Computed values

ordered Hf0.5Ti0.5SSe (space group P3m1), using the HfZrS2Se2 cell parameters; PBE+D3(BJ); calculated lowest direct bandgap: 0.306 eV
CaMgS2 (space group R-3m); GW (G0W0@PBE); calculated lowest direct bandgap: 5.165 eV
GeSi5 (space group P3m1), at 4 GPa; GW (G0W0@PBE); calculated lowest direct bandgap: 1.904 eV
Al3AsSb2 (space group P3m1); GW (G0W0@PBE); calculated lowest direct bandgap: 1.097 eV
alpha-aluminum fluoride; HSE06@PBE; calculated lowest direct bandgap: 10.19 eV; vs expt.: band gap 11.0 eV (approximate value)
ordered HfS0.5Se1.5, sheet; HSE06 hybrid DFT; calculated lowest direct bandgap: 1.231 eV
ZrTi2GeO8 (space group P2), +3% uniaxial strain along [010]; GLLB-SC; calculated lowest direct bandgap: 4.819 eV
wurtzite aluminum antimonide (space group P63mc); GW (G0W0@PBE); calculated lowest direct bandgap: 1.638 eV; vs expt.: AlSb (zincblende, F-43m): smallest direct gap 2.3 eV (0 K, at zone centre)